DFT results

We ran AM05 on the (11-20) surface plane of hexagonal LaInAl in P-6m2 (7.1 Å film) and found that its workfunction is 3.5 eV. We ran DFT (r2SCAN) on the point defect Zr(Ir)^{×} in tetragonal Zr4IrGa in P4/mcc (24-atom cell) and found that its average DOS within approximately ±0.4 eV of the Fermi level is 1.071 states/eV per atom. When monoclinic Cr3W in C2/m is calculated with DFT (PBEsol) (remark: doubtful: it relaxed to a cell whose proportions differ from the given one's by over 8%), the average DOS within approximately ±0.4 eV of the Fermi level is 0.768 states/eV per atom. We ran WC on the (11-20) surface plane of rhombohedral Mg2Au4AgAl in R-3m (11.4 Å film) (remark: doubtful: it includes the strain energy of another functional's geometry) and found that its surface formation energy is 1.2 J m⁻². When the (10-10) surface plane of trigonal BaV2CoO8 in P-3 (4.5 Å film) is calculated with DFT (r2SCAN), the largest on-site spin moment is 0.911 μB. We ran hybrid DFT (HSE06) on F substituting for O (4-fold site) in Na4MoN2O2 in P-1 (1 in 8) and found that its cell parameter a is 5.829 Å, its lattice parameter b is 5.868 Å, its length of lattice vector c is 8.927 Å, its mean distance between the dopant and the closest atom is 2.170 Å and its relative change in mean atomic volume is 0.934 %. We ran hybrid DFT (HSE06) on the point defect Zn(Ca)^{×} (12-fold site) in tetragonal Ca2Ag5Zn2 in P4/mmm (36-atom cell) and found that its average DOS within approximately ±0.4 eV of the Fermi level is 0.317 states/eV per atom. We ran r2SCAN+D3(BJ) on a 2D form of monoclinic Hf4ZrS5Se5 in Cm (1 layer) (remark: doubtful) and found that its ionization potential is 6.1 eV. When the (0001) surface plane of rhombohedral Cu2Sn3 in R-3c (5.2 Å film) is calculated with hybrid DFT (HSE06), the calculated bandgap energy is 0.0 eV. When the point defect Ag(Al) (site 1 of 2) in D022 tantalum trialuminide in I4/mmm (1 in 27) is calculated with r2SCAN+rVV10, the average DOS within approximately ±0.4 eV of the Fermi level is 0.225 states/eV per atom. We ran hybrid DFT (HSE06) on hexagonal Sr2CoCuP2 in P-6m2 (remark: doubtful: the run may have ended in a false, metastable or unconverged electronic or spin state) and found that its magnetic moment is 0.3 Bohr magnetons per atom. When the point defect v(Al)^{×} (site 2 of 3) in rhombohedral In2Al3N5 in R3m (40-atom cell) is calculated with DFT-LDA (remark: doubtful: the moment doesn't fit the electron count, so bands are partly filled on this k-mesh), the total spin moment per cell is 2.396 μB and the largest on-site spin moment is 0.566 μB.